DFT results

At the r2SCAN molecular dynamics level, the recoil ejection of Cl from the surface of initially clean GaAs(110) with 1.5 Cl atoms added per nm² (momentum imparted along the outward normal to the topmost atom, Cl, held to the surface by 1 Cl-Ga bond, 1.35 nm² surface cell at 0 K) (remark: not checked against measurements) shows a recoil ejection threshold of 4.44 eV and a recoil threshold energy normalised by the frozen-atom removal energy of 1.09.
According to r2SCAN molecular dynamics, the recoil ejection of Zr from the surface of (001) surface of monoclinic ZrO2, bare and reconstructed (outward normal impulse on the zirconium atom, bound to the surface via 5 oxygen neighbors and recessed 0.92 Å from the highest atom, 1.07 nm² simulation cell at 0 K) (remark: not checked against measurements; may be off, as the trajectory didn't conserve energy well; the free atom's calculated spin isn't the real one's; it passes close to another atom) has an E_th for ejection of Zr as ZrO2 of 12.2 eV.
At the r2SCAN molecular dynamics level, the recoil ejection of Br from the surface of copper (110) (clean starting surface, added bromine coverage 2.8 nm⁻²) (0.72 nm² slab at 0 K, outermost Br launched along the outward normal, 2 bonds to substrate Cu) (remark: this method missed its lab check on differences between elements' cohesive energies) shows a recoil ejection threshold of 3.78 eV and a recoil threshold energy normalised by the frozen-atom removal energy of 1.10.
According to r2SCAN molecular dynamics, the recoil ejection of F from the surface of initially bare MgO(100), with O replaced by 2 F at 0.7 per nm² (outward normal impulse on the fluorine atom, bound to the surface via 5 magnesium neighbors and recessed 1.86 Å from the highest atom, 1.41 nm² simulation cell at 0 K) (remark: not checked against measurements; a weaker kick sends it skimming sideways, and might free it in the end) has a recoil ejection threshold of 14.6 eV and a recoil threshold energy normalised by the frozen-atom removal energy of 1.94.
According to r2SCAN molecular dynamics, the recoil ejection of InF from the surface of a-InGaZnO4 dosed with 7.7 HF per nm², starting from the bare surface (collective outward-normal kick to InF, 3 In-O and 2 In-F surface bonds, In 1.80 Å below the highest atom, 1.16 nm² cell, 0 K) (remark: not checked against measurements; may be off, as the trajectory didn't conserve energy well; a learned potential made the glass; the threshold for a recoil of one of its atoms alone could be quite different) has an E_th for ejection of In as InF2(OH) of 8.14 eV.
According to r2SCAN molecular dynamics, the recoil ejection of OH from the surface of trigonal α-quartz SiO2 (0001), bare and siloxane-reconstructed, then loaded with HCl at 3.5 per square nanometre (outward momentum normal to the surface imparted to the entire OH moiety, attached via 1 O–Si bond with its O lying 0.72 Å beneath the topmost atom, 1.44 nm² simulation cell, 0 K) (remark: not checked against measurements; the threshold for a recoil of one of its atoms alone could be quite different) has a recoil ejection threshold of 6.80 eV and a recoil threshold energy normalised by the frozen-atom removal energy of 1.15.
At the r2SCAN molecular dynamics level, the recoil ejection of TiO2 from the surface of initially bare TiN(100), with N replaced by 2 O at 1.4 per nm² (whole TiO2 group kicked away from the surface along its normal, ligands shared with neighbours included, 4 Ti-N and 4 O-Ti surface bonds, Ti 1.65 Å below the topmost atom, 0.71 nm² slab cell at 0 K) (remark: not checked against measurements; a weaker kick sends it skimming sideways, and might free it in the end; the threshold for a recoil of one of its atoms alone could be quite different) shows a recoil ejection threshold of 12.5 eV and a recoil threshold energy normalised by the frozen-atom removal energy of 1.06.
According to r2SCAN molecular dynamics, the recoil ejection of F from the surface of fluorinated α-Al2O3(0001), with 15.3 bridging F per nm², then modified (O replaced by 2 F: 0.7 per nm²) (kick along the outward normal to the F atom, which has 1 F-Al bond to the surface and is outermost, 1.37 nm² cell at 0 K) (remark: not checked against measurements) has a recoil ejection threshold of 8.16 eV and a recoil threshold energy normalised by the frozen-atom removal energy of 1.16.
At the r2SCAN molecular dynamics level, the recoil ejection of GeF3 from the surface of initially bare Ge(100), with buckled dimers (p(2×2)), then modified (added F: 15.6 per nm²) (kick along the outward normal to the group GeF3 as a whole, which has 1 Ge-Ge bond to the surface and whose Ge lies 1.12 Å below the highest atom, 1.28 nm² cell at 0 K) (remark: this method missed its lab check on differences between elements' cohesive energies; the threshold for a recoil of one of its atoms alone could be quite different) shows a recoil ejection threshold of 3.63 eV and a recoil threshold energy normalised by the frozen-atom removal energy of 1.27.
According to r2SCAN molecular dynamics, the recoil ejection of I from the surface of H/Si(111) (initially one H atop each surface Si) with 2.6 × 10¹⁴ cm⁻² of the H replaced by I (momentum imparted along the outward normal to the topmost atom, I, held to the surface by 1 I-Si bond, 1.15 nm² surface cell at 0 K) (remark: this method missed its lab check on differences between elements' cohesive energies) has a recoil ejection threshold of 4.13 eV and a recoil threshold energy normalised by the frozen-atom removal energy of 1.34.